Relaxed structures from a DFT study of interstitial Mn in Al8SbAs7 (F-43m)

They can include metastable forms and reference structures, such as a clean host or a free molecule. Learned potentials proposed many of the starting structures, and made any amorphous part.

A periodic cell (Al64As56MnSb8, charge +2, atomic moments summing to 4.4 μB), relaxed in r2SCAN:
129
Lattice="-11.485 0 11.485 0 11.485 11.485 -11.485 11.485 0" pbc="T T T"
As -2.874 2.87 0.016
As -8.586 5.746 2.843
As -11.485 8.646 2.838
As -2.881 0.011 2.885
As -5.732 2.861 2.889
As -2.864 5.737 2.871
Al -4.291 4.31 4.304
Mn -10.04 7.183 4.303
Al -7.045 7.187 4.301
Al -10.041 10.179 4.298
Al -12.916 12.935 4.302
As -2.865 2.874 5.736
As -8.581 8.646 5.744
Sb -17.226 11.482 5.747
As -8.606 2.864 5.759
As -5.721 5.731 5.755
As -14.36 8.617 5.754
As -11.494 11.505 5.752
Al -7.167 4.308 7.178
Al -4.291 7.182 7.176
Al -12.917 10.058 7.175
Al -10.045 12.935 7.174
Al -15.727 12.983 7.231
Al -12.971 15.74 7.229
Al -9.994 7.229 7.306
Al -7.178 10.047 7.31
As -8.609 0.008 8.612
As -11.473 2.852 8.634
As -5.741 2.874 8.609
As -8.605 5.727 8.622
As -2.866 5.747 8.609
As -14.375 5.752 8.632
As -17.215 8.616 8.611
As -11.497 8.617 8.618
As -5.73 8.598 8.626
As -14.349 11.482 8.606
As -8.627 11.495 8.623
As -2.873 11.471 8.615
As -11.478 14.359 8.608
As -5.758 14.355 8.616
Al -7.239 7.241 10.008
Al -9.986 9.987 10.005
Al -15.789 10.058 10.046
Al -18.654 12.923 10.048
Al -12.973 12.983 9.985
Al -15.728 15.739 9.986
Al -10.047 15.796 10.034
Al -12.918 18.668 10.034
Al -10.058 4.311 10.069
Al -12.916 7.169 10.068
Al -4.315 10.064 10.057
Al -7.167 12.915 10.058
As -8.609 2.873 11.476
As -11.482 5.744 11.487
Sb -17.231 5.753 11.488
As -20.076 8.637 11.458
As -14.353 8.616 11.473
As -8.615 8.611 11.497
As -2.882 8.599 11.473
Sb -22.959 11.485 11.487
As -17.22 11.491 11.478
Sb -11.489 11.483 11.484
As -5.747 11.481 11.49
As -8.63 14.347 11.475
As -14.35 14.36 11.484
Sb -17.228 17.222 11.486
As -11.497 17.216 11.464
Al -10.043 18.672 12.788
Al -12.915 4.315 12.915
Al -10.053 7.175 12.923
Al -18.646 10.068 12.903
Al -7.177 10.053 12.919
Al -15.79 12.923 12.912
Al -4.316 12.915 12.909
Al -7.183 15.662 12.926
Al -12.92 15.794 12.91
Al -13.051 21.532 12.921
Al -15.709 7.23 12.971
Al -12.977 9.988 12.981
Al -21.483 13.004 12.972
Al -9.988 12.963 12.982
Al -18.725 15.736 12.983
Al -15.749 18.727 12.982
As -17.2 8.637 14.333
As -20.076 11.511 14.334
As -11.5 14.349 14.349
As -14.363 17.213 14.349
As -11.49 2.879 14.355
As -8.612 5.749 14.355
As -11.478 8.616 14.354
As -5.754 8.612 14.358
As -14.354 11.494 14.352
As -8.616 11.474 14.359
As -17.217 14.358 14.353
Al -12.973 7.242 15.729
Al -15.709 10 15.741
Al -18.714 13.004 15.74
Al -7.239 12.963 15.731
Al -21.471 15.74 15.729
Al -9.996 15.661 15.739
Al -13.045 18.715 15.737
Al -15.747 21.472 15.728
Al -10.053 10.049 15.796
Al -12.917 12.902 15.801
Al -15.811 15.797 15.801
Al -18.665 18.66 15.796
Sb -11.479 5.747 17.222
As -14.349 8.614 17.233
As -8.612 8.615 17.221
Sb -17.229 11.484 17.216
As -11.483 11.484 17.226
As -14.375 14.337 17.216
As -20.097 14.364 17.233
As -17.229 17.229 17.225
Sb -11.561 17.148 17.305
Al -12.914 10.056 18.656
Al -10.058 12.901 18.66
Al -15.748 12.967 18.741
Al -18.658 15.8 18.657
Al -21.472 18.727 18.715
Al -15.81 18.654 18.658
Al -18.723 21.472 18.719
Al -13.082 15.628 18.826
As -11.491 8.614 20.091
As -20.098 17.222 20.091
Al -12.999 12.967 21.49
Al -15.748 15.716 21.49
Al -18.713 18.715 21.451
Al -21.484 21.485 21.451

A periodic cell (Al64As56MnSb8, charge +1, atomic moments summing to 3.9 μB), relaxed in r2SCAN:
129
Lattice="-11.485 0 11.485 0 11.485 11.485 -11.485 11.485 0" pbc="T T T"
As -5.762 8.617 2.885
As -8.608 11.464 2.886
Mn -1.498 4.237 4.245
Al -4.366 4.265 4.269
Al -7.19 7.161 4.311
Al -10.069 10.04 4.311
Al -12.965 12.869 4.262
As -5.743 5.725 5.728
As -8.624 8.606 5.733
As -11.506 11.488 5.726
Sb -5.748 11.478 5.742
As -2.884 8.616 5.763
As -14.392 14.323 5.793
As -8.611 14.343 5.764
Al -7.191 4.309 7.163
Al -10 7.228 7.23
Al -4.329 7.168 7.169
Al -12.919 10.038 7.161
Al -7.247 9.982 7.229
Al -10.062 12.899 7.168
Al -15.785 12.927 7.304
Al -12.989 15.723 7.304
As -5.761 2.886 8.62
As -8.624 5.73 8.609
As -2.884 5.762 8.616
As -11.497 8.604 8.608
As -5.752 8.604 8.606
As -0.015 8.615 8.618
As -14.342 11.466 8.62
As -8.626 11.476 8.605
As -2.882 11.47 8.611
As -11.466 14.343 8.618
As -5.756 14.343 8.61
As -8.611 17.211 8.619
Al -10.069 4.307 10.042
Al -12.921 7.159 10.041
Al -7.247 7.226 9.985
Al -10.002 9.981 9.984
Al -4.323 10.04 10.044
Al -15.802 10.05 10.05
Al -18.662 12.91 10.049
Al -7.189 12.904 10.043
Al -12.98 12.98 9.996
Al -15.731 15.732 9.996
Al -10.054 15.79 10.062
Al -12.921 18.658 10.062
As -8.607 2.884 11.466
As -11.505 5.724 11.489
Sb -5.749 5.74 11.481
As -14.345 8.619 11.467
As -8.627 8.601 11.48
As -2.882 8.608 11.474
As -17.231 11.481 11.483
Sb -11.488 11.478 11.481
As -5.763 11.465 11.469
Sb -0.017 11.48 11.485
As -8.62 14.344 11.475
As -2.902 14.325 11.466
As -14.358 14.354 11.49
As -11.489 17.223 11.481
Sb -5.745 17.209 11.486
As -8.617 20.094 11.489
Al -12.962 4.26 12.869
Al -10.063 7.165 12.902
Al -15.782 7.301 12.931
Al -18.663 10.049 12.912
Al -7.189 10.039 12.907
Al -21.407 12.927 12.929
Al -15.799 12.914 12.914
Al -4.333 12.895 12.898
Al -12.92 15.793 12.916
Al -10.059 18.654 12.913
Al -12.983 9.994 12.982
Al -9.998 12.974 12.978
Al -18.718 15.73 12.983
Al -7.262 15.728 12.975
Al -15.737 18.713 12.977
Al -12.984 21.452 12.974
As -14.39 5.786 14.327
As -8.612 5.761 14.345
As -11.468 8.616 14.346
As -5.756 8.607 14.347
As -8.62 11.47 14.348
As -2.903 11.463 14.327
As -22.917 14.32 14.323
As -5.765 14.326 14.328
As -14.361 11.489 14.355
As -17.224 14.352 14.356
As -11.497 14.35 14.352
As -14.362 17.216 14.353
As -8.625 17.228 14.353
As -11.485 20.088 14.353
Al -12.989 7.301 15.727
Al -15.733 9.993 15.732
Al -18.719 12.979 15.734
Al -7.261 12.972 15.73
Al -21.41 15.722 15.725
Al -10.003 15.727 15.728
Al -12.985 18.711 15.729
Al -15.74 21.451 15.729
Al -10.056 10.059 15.794
Al -12.921 12.915 15.793
Al -15.798 15.792 15.794
Al -18.652 18.657 15.793
As -8.609 8.618 17.213
As -11.491 11.481 17.224
Sb -5.745 11.482 17.209
As -14.363 14.349 17.218
As -8.626 14.351 17.228
As -17.232 17.222 17.225
Sb -11.493 17.22 17.223
As -14.362 20.087 17.229
Sb -22.933 17.265 17.267
Al -12.92 10.059 18.659
Al -10.06 12.912 18.655
Al -15.737 12.974 18.717
Al -12.988 15.726 18.713
Al -18.653 15.791 18.66
Al -15.801 18.654 18.656
Al -18.719 21.478 18.724
Al -21.423 18.772 18.773
As -8.618 11.488 20.096
As -11.487 14.35 20.09
As -14.363 17.226 20.09
As -17.225 20.095 20.098
Al -12.985 12.97 21.456
Al -15.741 15.726 21.454
Al -18.719 18.721 21.48
Al -21.474 21.477 21.478

A periodic cell (Al64As56MnSb8, atomic moments summing to 3.3 μB), relaxed in r2SCAN:
129
Lattice="-11.485 0 11.485 0 11.485 11.485 -11.485 11.485 0" pbc="T T T"
Sb -5.759 5.761 0.018
As -8.622 8.625 0.011
Mn -1.537 1.728 1.537
As -5.759 2.883 2.881
As -2.867 5.724 2.87
As -8.617 5.751 2.875
As -11.469 8.615 2.872
As -5.739 8.597 2.878
As -8.592 11.439 2.885
Al -4.302 4.303 4.301
Al -7.175 7.17 4.32
Al -10.054 10.046 4.328
Al -12.902 12.976 4.351
Sb -5.747 0.029 5.748
Sb -11.489 5.748 5.747
As -5.744 5.73 5.741
As -14.348 8.631 5.74
As -8.619 8.603 5.748
As -2.877 8.597 5.741
As -11.495 11.477 5.749
Sb -5.749 11.483 5.749
As -8.623 2.874 5.752
As -2.88 2.886 5.757
Sb -0.013 5.764 5.761
As -8.598 14.358 5.766
Al -7.18 4.311 7.179
Al -4.321 7.168 7.172
Al -12.906 10.046 7.19
Al -7.245 9.986 7.243
Al -10.059 12.914 7.171
Al -12.98 15.735 7.25
Al -9.993 7.23 7.253
Al -15.728 12.987 7.255
As -8.61 0.023 8.612
As -11.486 2.871 8.616
As -5.751 2.875 8.622
As -8.629 5.719 8.627
As -14.351 5.776 8.595
As -2.875 5.751 8.616
As -17.223 8.621 8.615
As -11.494 8.598 8.632
As -5.751 8.601 8.615
As -0.009 8.628 8.624
As -2.886 11.437 8.59
As -14.355 11.476 8.617
As -8.619 11.49 8.615
As -11.48 14.355 8.615
As -5.758 14.357 8.607
As -8.611 17.227 8.614
Al -7.254 7.229 9.993
Al -9.992 9.985 9.991
Al -4.33 10.042 10.05
Al -12.979 12.978 9.993
Al -15.734 15.738 9.996
Al -10.076 4.306 10.076
Al -12.911 7.157 10.08
Al -15.79 10.051 10.058
Al -18.654 12.923 10.065
Al -7.177 12.913 10.055
Al -10.051 15.794 10.05
Al -12.918 18.655 10.051
As -3.007 14.338 11.352
Sb -11.479 0.025 11.481
As -8.613 2.873 11.484
As -11.522 5.696 11.524
Sb -5.746 5.748 11.488
As -14.356 8.609 11.484
As -8.633 8.597 11.494
As -2.873 8.613 11.465
As -17.226 11.48 11.489
Sb -11.487 11.48 11.487
As -5.759 11.468 11.487
As -14.357 14.357 11.491
As -8.616 14.354 11.479
As -11.484 17.226 11.483
Al -10.079 7.156 12.912
Al -18.64 10.035 12.925
Al -7.193 10.042 12.908
Al -15.794 12.915 12.919
Al -4.373 12.958 12.899
Al -12.918 15.795 12.918
Al -10.053 18.656 12.919
Al -12.947 4.231 12.969
Al -15.717 7.232 12.99
Al -12.981 9.986 12.982
Al -21.404 12.983 13.032
Al -9.993 12.977 12.979
Al -18.72 15.735 12.987
Al -7.252 15.733 12.981
Al -15.729 18.728 12.978
Al -12.986 21.442 12.981
As -2.87 11.488 14.347
As -8.589 5.78 14.354
As -11.483 8.608 14.357
As -5.736 8.634 14.351
As -14.36 11.484 14.36
As -8.618 11.475 14.356
As -17.223 14.354 14.359
As -11.491 14.357 14.358
As -14.356 17.227 14.356
As -22.82 14.352 14.494
Al -12.988 7.232 15.72
Al -15.737 9.986 15.739
Al -18.725 12.98 15.735
Al -7.256 12.985 15.73
Al -9.996 15.737 15.735
Al -12.978 18.728 15.729
Al -10.058 10.051 15.791
Al -12.92 12.914 15.794
Al -21.4 15.812 15.799
Al -15.797 15.798 15.798
Al -18.641 18.681 15.798
Al -15.749 21.484 15.754
As -8.612 8.622 17.224
As -11.489 11.48 17.226
As -14.359 14.354 17.223
As -17.226 17.235 17.23
Al -12.924 10.035 18.64
Al -15.795 18.68 18.646
Al -10.065 12.922 18.656
Al -15.734 12.979 18.725
Al -12.986 15.733 18.721
Al -18.654 15.797 18.662
Al -21.471 18.736 18.733
Al -18.719 21.483 18.721
Al -13.033 12.976 21.406
Al -15.79 15.807 21.413
Al -18.729 18.733 21.475
Al -21.453 21.477 21.458

A periodic cell (Al64As56MnSb8, charge +2, atomic moments summing to 4.3 μB), relaxed in r2SCAN:
129
Lattice="-11.485 0 11.485 0 11.485 11.485 -11.485 11.485 0" pbc="T T T"
As -2.874 2.87 0.01
As -11.485 8.645 2.84
As -2.883 0.011 2.893
As -5.732 2.86 2.894
Al -4.288 4.312 4.307
Mn -10.037 7.185 4.299
Al -7.05 7.186 4.299
Al -10.041 10.177 4.299
Al -12.915 12.939 4.306
As -2.868 2.874 5.739
As -8.581 8.646 5.744
As -8.603 2.867 5.759
As -5.721 5.732 5.754
As -14.359 8.623 5.759
Sb -17.223 11.487 5.756
As -11.495 11.506 5.753
Al -7.16 4.304 7.181
Al -4.288 7.179 7.174
Al -12.922 10.067 7.18
Al -10.048 12.939 7.173
Al -15.727 12.983 7.235
Al -12.973 15.739 7.23
Al -9.995 7.231 7.303
Al -7.183 10.045 7.311
As -8.607 0.013 8.605
As -11.47 2.853 8.633
As -8.602 5.726 8.618
As -2.868 5.745 8.611
As -14.375 5.757 8.632
As -17.215 8.62 8.605
As -11.501 8.623 8.617
As -5.732 8.592 8.625
As -14.358 11.485 8.616
As -8.636 11.496 8.626
As -2.874 11.476 8.616
As -17.226 14.353 8.616
As -11.481 14.359 8.611
As -5.753 14.355 8.616
Al -7.238 7.234 10.012
Al -9.993 9.987 10.01
Al -15.791 10.053 10.049
Al -18.657 12.92 10.05
Al -12.976 12.983 9.986
Al -15.728 15.734 9.986
Al -10.049 15.797 10.031
Al -12.916 18.664 10.03
Al -10.058 4.315 10.069
Al -12.912 7.169 10.068
Al -4.313 10.056 10.056
Al -7.171 12.915 10.056
As -8.606 2.879 11.472
As -11.485 5.742 11.493
Sb -17.233 5.768 11.491
As -20.073 8.639 11.462
As -14.347 8.62 11.472
As -8.615 8.612 11.497
As -2.882 8.592 11.475
Sb -22.945 11.479 11.489
As -17.215 11.496 11.473
Sb -11.499 11.486 11.482
As -5.744 11.484 11.486
As -8.636 14.345 11.475
As -14.358 14.353 11.484
Sb -17.224 17.213 11.483
As -11.496 17.217 11.463
Al -10.041 18.671 12.794
Al -12.916 4.311 12.919
Al -10.054 7.174 12.924
Al -18.64 10.071 12.898
Al -7.175 10.053 12.918
Al -15.792 12.92 12.915
Al -4.313 12.915 12.914
Al -7.182 15.658 12.925
Al -12.923 15.789 12.902
Al -13.053 21.53 12.927
Al -15.704 7.238 12.973
Al -12.974 9.987 12.983
Al -21.474 13.008 12.973
Al -9.995 12.959 12.981
Al -18.725 15.738 12.983
Al -15.753 18.719 12.982
As -17.204 8.639 14.331
As -20.072 11.509 14.33
As -14.347 11.498 14.35
As -17.214 14.364 14.349
As -11.501 14.352 14.346
As -14.36 17.21 14.345
As -8.581 17.225 14.324
As -11.486 2.88 14.356
As -14.348 5.741 14.356
As -8.613 5.749 14.356
As -11.478 8.614 14.356
As -5.754 8.612 14.358
As -8.616 11.474 14.358
Al -12.969 7.238 15.733
Al -15.704 9.996 15.731
Al -18.715 13.008 15.732
Al -7.239 12.958 15.737
Al -21.475 15.744 15.733
Al -9.996 15.667 15.738
Al -13.045 18.717 15.737
Al -15.752 21.472 15.736
Al -10.054 10.046 15.796
Al -12.912 12.902 15.801
Al -15.811 15.8 15.801
Al -18.666 18.659 15.796
Sb -11.484 5.745 17.226
As -14.348 8.615 17.23
As -8.614 8.614 17.221
Sb -17.231 11.479 17.202
As -11.485 11.477 17.228
As -14.374 14.338 17.213
As -20.098 14.365 17.229
As -17.235 17.228 17.228
Sb -11.564 17.149 17.306
Al -12.917 10.052 18.659
Al -10.058 12.902 18.655
Al -15.749 12.965 18.731
Al -18.662 15.797 18.658
Al -21.476 18.723 18.711
Al -15.81 18.654 18.654
Al -18.725 21.472 18.717
Al -13.079 15.633 18.822
As -11.487 8.615 20.091
As -20.099 17.226 20.09
Al -18.716 18.723 21.447
Al -21.473 21.481 21.446
Al -12.989 12.964 21.492
Al -15.749 15.725 21.491

A periodic cell (Al32As28MnSb4, charge +1, atomic moments summing to 3.7 μB), relaxed in r2SCAN with forces of up to 0.32 eV/Å left:
65
Lattice="0 11.485 0 -11.485 0 0 0 0 11.485" pbc="T T T"
As -5.666 11.407 0.002
As -8.567 2.68 0.128
Al -4.261 1.383 1.419
Al -1.41 4.278 1.395
Al -10.021 7.129 1.401
Al -7.16 10.014 1.404
Al -4.221 7.242 1.508
Al -1.475 9.932 1.479
Al -10.067 1.372 1.556
Al -7.183 4.16 1.56
As -8.589 5.701 2.847
As -2.856 5.701 2.829
As -11.448 8.565 2.841
As -5.665 2.807 2.884
As -0.01 2.845 2.865
As -5.739 8.592 2.858
As -8.595 11.423 2.863
As -2.835 11.443 2.857
Al -7.218 1.45 4.223
Al -9.975 4.214 4.225
Al -1.48 7.203 4.208
Al -4.23 9.966 4.233
Al -1.418 1.39 4.306
Al -4.262 4.273 4.293
Al -7.16 7.136 4.283
Al -10.041 10.006 4.292
As -8.593 2.836 5.711
As -2.851 2.835 5.733
As -5.685 5.733 5.689
Sb -0.006 5.696 5.7
As -8.593 8.582 5.703
As -2.841 8.589 5.711
Sb -5.74 11.446 5.726
As -11.457 11.451 5.718
Al -10.025 1.394 7.145
Al -7.149 4.318 7.062
Al -4.265 7.147 7.138
Al -10.059 7.27 7.144
Al -1.418 10.036 7.143
Al -4.234 1.442 7.194
Al -1.473 4.209 7.221
Al -7.217 9.941 7.214
As -8.597 5.809 8.462
As -11.458 2.827 8.577
As -5.771 2.84 8.598
As -2.84 5.72 8.589
As -5.68 8.588 8.572
As -0.004 8.605 8.597
As -8.595 11.442 8.582
As -2.858 11.459 8.586
Al -7.211 7.255 9.921
Al -1.479 1.467 9.961
Al -4.206 4.221 9.961
Al -10.071 4.301 9.971
Al -1.399 7.133 10.032
Al -9.971 9.96 9.972
Al -4.26 10.005 10.029
Al -7.131 1.28 10.07
Mn -7.539 4.177 10.091
Sb -0.012 11.432 11.45
As -2.851 2.84 11.462
As -11.451 5.704 11.453
Sb -5.723 5.726 11.482
As -8.59 8.577 11.456
As -2.848 8.556 11.456

A periodic cell (Al64As56MnSb8, atomic moments summing to 3.2 μB), relaxed in r2SCAN with forces of up to 0.10 eV/Å left:
129
Lattice="-11.485 0 11.485 0 11.485 11.485 -11.485 11.485 0" pbc="T T T"
As -2.873 2.877 0.011
Sb -5.751 5.742 0.01
Sb -11.484 11.489 0.006
As -2.871 0.005 2.875
As -5.731 2.873 2.872
As -0.006 2.874 2.877
As -2.875 5.727 2.862
As -11.48 8.614 2.875
As -5.775 8.596 2.86
As -8.616 11.48 2.877
Al -4.302 4.308 4.311
Al -7.189 7.168 4.316
Al -10.057 10.056 4.317
Al -12.915 12.918 4.315
As -5.75 5.731 5.739
As -8.616 8.613 5.742
As -11.485 11.486 5.748
As -14.353 14.356 5.742
As -8.63 14.373 5.746
Sb -11.486 5.746 5.751
As -14.357 8.613 5.75
As -2.912 8.643 5.816
Sb -17.223 11.485 5.75
Sb -5.764 11.493 5.761
Al -7.181 4.3 7.174
Al -4.33 7.138 7.194
Al -9.99 7.242 7.244
Al -12.916 10.053 7.177
Al -10.051 12.923 7.178
Al -15.725 12.979 7.243
Al -12.966 15.742 7.226
Al -7.255 9.996 7.253
As -5.749 2.866 8.613
As -8.611 5.73 8.608
As -14.36 5.752 8.63
As -17.214 8.605 8.626
As -11.49 8.615 8.62
As -5.726 8.615 8.601
As -14.35 11.477 8.62
As -8.632 11.49 8.632
As -2.881 11.508 8.639
As -11.482 14.354 8.616
As -5.761 14.361 8.625
As -14.351 17.223 8.618
As -8.626 17.223 8.614
As -11.492 20.094 8.624
Al -10.041 4.296 10.041
Al -7.219 7.236 9.967
Al -10.013 10 10.014
Al -12.96 12.96 10.005
Al -15.733 15.729 9.989
Al -12.913 7.178 10.056
Al -15.782 10.047 10.057
Al -4.31 10.052 10.056
Al -18.662 12.918 10.052
Al -7.185 12.918 10.059
Al -10.053 15.789 10.054
Al -12.922 18.66 10.061
As -11.481 5.719 11.463
Sb -5.741 5.738 11.481
As -14.356 8.597 11.481
As -8.584 8.613 11.456
As -2.871 8.615 11.484
Sb -11.533 11.438 11.548
As -17.235 11.472 11.477
As -5.741 11.488 11.48
As -8.626 14.347 11.492
As -20.094 14.35 11.483
As -14.345 14.357 11.483
As -11.484 17.225 11.483
As -8.621 20.094 11.489
Al -9.968 7.109 12.837
Al -12.913 4.309 12.92
Al -7.163 10.048 12.906
Al -18.675 10.054 12.916
Al -15.822 12.944 12.874
Al -4.309 12.916 12.917
Al -12.92 15.805 12.916
Al -10.06 18.658 12.918
Al -15.729 7.236 12.985
Al -21.475 12.985 12.989
Al -10.008 12.965 12.982
Al -18.705 15.718 12.982
Al -7.244 15.727 12.985
Al -15.736 18.721 12.978
Al -12.98 21.477 12.985
Al -12.989 9.88 13.058
As -11.268 8.52 14.314
As -8.587 11.491 14.343
As -5.746 8.613 14.357
As -14.421 11.592 14.411
As -17.215 14.348 14.365
As -11.493 14.365 14.355
As -20.073 17.207 14.357
As -14.357 17.224 14.358
As -8.622 17.227 14.36
Al -13.003 7.314 15.63
Mn -13.006 9.94 15.587
Al -15.801 9.978 15.726
Al -18.733 12.988 15.743
Al -7.223 12.981 15.732
Al -9.998 15.736 15.736
Al -21.5 15.763 15.743
Al -12.98 18.723 15.737
Al -15.732 21.476 15.735
Al -9.948 10.017 15.774
Al -12.947 13.006 15.819
Al -15.799 15.805 15.799
Al -18.65 18.652 15.793
Sb -11.541 5.799 17.187
As -11.505 11.445 17.185
As -8.621 14.344 17.226
As -17.23 17.223 17.237
As -14.372 14.391 17.265
As -20.069 20.078 17.253
Al -12.949 10.058 18.722
Al -10.041 12.909 18.659
Al -15.748 12.989 18.736
Al -18.671 15.796 18.664
Al -12.978 15.751 18.747
Al -21.496 18.712 18.715
Al -15.794 18.657 18.662
Al -18.704 21.47 18.738
As -8.616 11.481 20.098
As -11.474 14.341 20.088
Al -12.976 12.994 21.489
Al -15.741 15.736 21.484
Al -18.727 18.716 21.477
Al -21.481 21.476 21.481

A periodic cell (Al64As56MnSb8, atomic moments summing to 3.3 μB), relaxed in r2SCAN with forces of up to 0.15 eV/Å left:
129
Lattice="-11.485 0 11.485 0 11.485 11.485 -11.485 11.485 0" pbc="T T T"
As -2.87 2.868 0.004
As -8.604 8.611 0.005
Sb -11.477 11.481 0.002
As -8.602 5.738 2.875
As -11.472 8.608 2.871
As -5.729 8.606 2.877
Al -4.285 4.26 4.228
Al -12.844 12.861 4.241
Al -7.165 7.177 4.3
Al -10.036 10.042 4.305
As -2.84 2.769 5.579
Sb -11.485 5.745 5.743
As -14.358 8.613 5.748
As -8.596 8.602 5.74
As -11.466 11.466 5.743
Sb -5.747 11.489 5.745
As -8.618 14.356 5.748
As -5.701 5.717 5.762
Sb -17.213 11.507 5.772
Sb -11.549 17.181 5.787
Mn -4.17 4.24 7.245
Al -7.235 4.303 7.198
Al -9.996 7.246 7.237
Al -4.305 7.262 7.218
Al -12.919 10.05 7.171
Al -7.252 10.01 7.241
Al -10.062 12.93 7.173
Al -15.657 13 7.235
Al -13.091 15.671 7.258
As -8.604 0.005 8.605
As -11.479 2.87 8.615
As -5.789 2.878 8.633
As -14.356 5.746 8.614
As -8.625 5.756 8.619
As -17.222 8.613 8.611
As -11.491 8.616 8.613
As -5.768 8.642 8.63
As -14.346 11.471 8.616
As -8.629 11.499 8.616
As -2.87 11.482 8.616
As -11.497 14.36 8.6
As -5.75 14.354 8.615
As -8.619 17.219 8.611
As -2.89 5.866 8.703
Al -7.24 7.24 10.003
Al -15.789 10.049 10.046
Al -9.995 9.993 9.996
Al -12.985 12.991 9.977
Al -15.692 15.732 10.033
Al -10.062 15.79 10.036
Al -10.05 4.31 10.051
Al -12.913 7.172 10.052
Al -4.308 10.06 10.059
Al -18.672 12.887 10.074
Al -7.178 12.916 10.053
Al -12.861 18.708 10.091
As -8.595 2.875 11.469
As -11.478 5.741 11.484
As -14.354 8.61 11.477
As -8.619 8.612 11.497
As -2.868 8.613 11.483
As -17.213 11.479 11.49
Sb -11.495 11.485 11.486
As -5.748 11.481 11.488
As -14.341 14.344 11.51
As -8.627 14.35 11.471
Sb -17.235 17.222 11.493
As -11.472 17.22 11.494
Sb -5.744 17.224 11.481
Al -12.908 4.304 12.909
Al -10.057 7.175 12.927
Al -18.652 10.047 12.922
Al -7.178 10.052 12.924
Al -15.793 12.921 12.927
Al -4.306 12.909 12.912
Al -12.915 15.8 12.927
Al -10.041 18.661 12.921
Al -15.725 7.231 12.971
Al -12.983 9.989 12.983
Al -21.451 12.978 12.964
Al -9.994 12.975 12.98
Al -18.732 15.741 12.995
Al -7.246 15.725 12.96
Al -15.736 18.722 12.982
Al -12.975 21.467 12.976
As -14.345 5.737 14.344
As -5.762 14.337 14.334
As -22.945 14.354 14.333
As -14.351 22.958 14.344
As -8.63 5.747 14.374
As -11.49 8.606 14.365
As -5.745 8.618 14.362
As -20.087 11.475 14.354
As -14.356 11.491 14.364
As -8.617 11.478 14.363
As -17.223 14.358 14.357
As -11.488 14.356 14.36
As -14.357 17.222 14.359
Al -12.977 7.222 15.749
Al -15.729 9.998 15.742
Al -18.724 12.986 15.734
Al -7.233 12.969 15.742
Al -9.995 15.735 15.733
Al -12.981 18.725 15.732
Al -15.737 21.487 15.745
Al -10.055 10.046 15.797
Al -12.915 12.92 15.8
Al -21.498 15.74 15.757
Al -15.798 15.798 15.799
Al -18.662 18.661 15.795
As -14.348 8.622 17.235
As -8.623 8.601 17.223
As -11.48 11.487 17.228
As -14.356 14.357 17.225
As -8.619 14.355 17.225
As -17.231 17.227 17.229
Al -12.912 10.062 18.664
Al -10.053 12.921 18.661
Al -15.734 12.981 18.724
Al -12.978 15.734 18.723
Al -18.663 15.795 18.659
Al -21.494 18.697 18.708
Al -15.796 18.658 18.658
Al -18.721 21.469 18.711
As -11.47 8.625 20.092
Al -12.974 12.977 21.48
Al -15.733 15.73 21.474
Al -18.722 18.719 21.467
Al -21.461 21.483 21.477

A periodic cell (Al32As28MnSb4, atomic moments summing to 3.2 μB), relaxed in r2SCAN with forces of up to 0.25 eV/Å left:
65
Lattice="0 11.485 0 -11.485 0 0 0 0 11.485" pbc="T T T"
As -2.893 8.573 0
Sb -0.02 11.461 0.001
Sb -5.8 5.668 0.073
Al -4.248 1.359 1.367
Al -1.43 4.293 1.435
Al -10.095 7.208 1.373
Al -7.173 10.038 1.437
Al -10.001 1.47 1.496
Al -4.275 7.194 1.501
Al -1.507 9.952 1.491
Al -7.31 4.134 1.562
As -5.553 2.781 2.868
As -0.026 2.839 2.861
As -2.853 5.733 2.87
As -8.689 5.881 2.889
As -5.74 8.61 2.872
As -0.003 8.599 2.869
As -8.632 11.442 2.852
As -2.862 11.454 2.867
Mn -7.322 4.118 4.022
Al -7.276 1.499 4.165
Al -10.006 4.21 4.205
Al -1.445 1.408 4.307
Al -4.215 4.265 4.319
Al -7.208 7.242 4.325
Al -1.483 7.221 4.254
Al -10.054 10.025 4.306
Al -4.267 9.999 4.257
Sb -5.782 0.02 5.724
Sb -11.48 5.713 5.741
As -5.764 5.704 5.713
As -2.875 8.608 5.736
As -0.001 11.465 5.728
As -2.842 2.841 5.777
As -8.587 2.905 5.839
As -8.629 8.624 5.78
Al -10.068 1.394 7.182
Al -4.265 1.473 7.237
Al -10.001 7.215 7.246
Al -4.3 7.167 7.165
Al -7.224 9.988 7.249
Al -1.437 10.039 7.174
Al -1.486 4.239 7.258
Al -7.171 4.313 7.275
As -11.468 2.856 8.612
As -5.724 2.858 8.646
As -2.894 5.726 8.617
As -5.74 8.578 8.612
As -0.016 8.598 8.612
As -8.61 11.479 8.615
As -2.88 11.46 8.607
As -8.613 5.759 8.655
Al -1.486 1.471 9.975
Al -4.259 4.244 10.034
Al -7.221 7.218 10.037
Al -1.451 7.159 10.046
Al -10.004 9.987 9.984
Al -4.308 10.016 10.044
Al -7.182 1.42 10.051
Al -10.046 4.288 10.053
As -8.635 2.831 11.468
As -2.843 2.858 11.476
As -0.009 5.721 11.469
As -8.608 8.627 11.481
As -5.747 11.456 11.465
